Calculated properties

* tetragonal HfGeO4 (hafnium germanate) [I41/a, No. 88], Ru replacing Hf, dopant: Ru, 25%: GGA-PBEsol net spin magnetic moment per cell 2 Bohr magnetons
* trigonal In8P4As3Sb [P3m1, No. 156], neutral vacancy on the P sublattice (site 3 of 4), calculated in a cell of 48 atoms: DFT-LDA (remark: doubtful) net spin magnetic moment per cell 0.000 Bohr magnetons, highest spin magnetic moment among all atomic sites 0.000 Bohr magnetons
* tetragonal FeGe2 (iron digermanide) [I4/mcm, No. 140], Cr replacing Fe, 1 in every 8 substituted: MGGAC (remark: doubtful) net spin magnetic moment per cell 12.43 Bohr magnetons
* rhombohedral Cr2TiHf2N5 [R-3m, No. 166], neutral Cr-on-Ti antisite, calculated in a cell of 40 atoms: r2SCAN+rVV10 (remark: doubtful) net spin magnetic moment per cell 22.05 Bohr magnetons
* trigonal MgZn2O3 [P-3m1, No. 164], neutral vacancy on the Zn sublattice, calculated in a cell of 24 atoms: DFT-LDA net spin magnetic moment per cell 1.961 Bohr magnetons, highest spin magnetic moment among all atomic sites 0.176 Bohr magnetons
* ZnTe [P6422], Rh substituting for Zn, 1 in 12: GGA-PBEsol (remark: doubtful) net spin magnetic moment per cell 0.331 Bohr magnetons, highest spin magnetic moment among all atomic sites 0.141 Bohr magnetons
* tetragonal K3NO3 [I4cm, No. 108], Cl replacing O (6-fold site), 1 in every 12 substituted: MS-B86bl net spin magnetic moment per cell 1 Bohr magnetons, highest spin magnetic moment among all atomic sites 0.243 Bohr magnetons
* triclinic RbMnO2 [P-1, No. 2], neutral vacancy on the O sublattice (site 6 of 6), calculated in a cell of 24 atoms: r2SCAN+rVV10 (remark: not the ground state; doubtful: a missing or small moment may come from starting with too little spin, or none) net spin magnetic moment per cell 24 Bohr magnetons, highest spin magnetic moment among all atomic sites 3.544 Bohr magnetons
* rhombohedral LaCoO3 (lanthanum cobaltate) [R-3c, No. 167], neutral vacancy on the La sublattice, calculated in a cell of 40 atoms: r2SCAN+rVV10 (remark: doubtful: the moment doesn't fit the electron count, so bands are partly filled on this k-mesh) net spin magnetic moment per cell 16.12 Bohr magnetons, highest spin magnetic moment among all atomic sites 1.828 Bohr magnetons
* rhombohedral AgVF6 [R-3, No. 148], neutral vacancy on the vanadium sublattice, calculated in a cell of 32 atoms: r2SCAN+D3(BJ)-ATM net spin magnetic moment per cell 1 Bohr magnetons, highest spin magnetic moment among all atomic sites 0.129 Bohr magnetons
* monoclinic H2CuSe2O6 [P21/c, No. 14], Bi replacing Cu, 1 in every 4 substituted: r²SCAN (remark: not the ground state) net spin magnetic moment per cell 2 Bohr magnetons, highest spin magnetic moment among all atomic sites 0.531 Bohr magnetons
* tetragonal Ag2InAlTe4 [I-4, No. 82], Pb replacing In, 1 in every 5 substituted: AM05 (remark: doubtful: the moment doesn't fit the electron count, so bands are partly filled on this k-mesh) net spin magnetic moment per cell 0.750 Bohr magnetons, highest spin magnetic moment among all atomic sites 0.068 Bohr magnetons
* Ba3MgFe2O9 [P-3m1], Co substituting for Fe, 1 in 6: GGA-PBEsol net spin magnetic moment per cell 1 Bohr magnetons, highest spin magnetic moment among all atomic sites 2.092 Bohr magnetons
* paratellurite (tellurium(IV) oxide), P replacing Te, 1 in every 8 substituted: SOGGA net spin magnetic moment per cell 1 Bohr magnetons, highest spin magnetic moment among all atomic sites 0.165 Bohr magnetons
* akimotoite (magnesium metasilicate), Pt replacing Mg, 1 in every 8 substituted: r²SCAN net spin magnetic moment per cell 2 Bohr magnetons, highest spin magnetic moment among all atomic sites 1.274 Bohr magnetons
* In2Ga2As3Sb [Pmm2], neutral Sb-on-Ga antisite (next to 2 As and 2 Sb), 32-atom cell: r2SCAN+D3(BJ)-ATM net spin magnetic moment per cell 0.000 Bohr magnetons, highest spin magnetic moment among all atomic sites 0.000 Bohr magnetons